Calculated properties

Within r2SCAN, the (021) surface of InGa7N8 (Cm) (ending in InGa3N4 over N, from the bulk band edges) is found to have an E_vac − E_CBM of 3.65 eV. Within HSE06, nitrogen replacing oxygen complexed with arsenic replacing silicon (N_O–As_Si) in alpha-quartz silica (P3₂21) is found to have a metastable (−/0) charge transition level above the VBM of 6.38 eV and a metastable (−/0) charge transition level below the CBM of 1.41 eV. Within r2SCAN, a neutral P vacancy in GaAl2P3 (Cc) (site 4a at 0.37 0.42 0.13, P-rich) is found to have an E_form of 4.33 eV. Within r2SCAN with HSE06 band edges, Ge on B's site in Ca2SiB2O7 (P-421m) (in the growth that favours it most) is found to have an energy of formation for net charge +1 with the electron chemical potential at the VBM of -1.78 eV, an energy of formation for net charge 0 with the electron chemical potential at the VBM of 2.88 eV, an energy of formation for net charge -1 with the electron chemical potential at the VBM of 6.98 eV, an energy of formation for net charge -2 with the electron chemical potential at the VBM of 13.19 eV and an energy of formation for net charge -3 with the electron chemical potential at the VBM of 19.10 eV.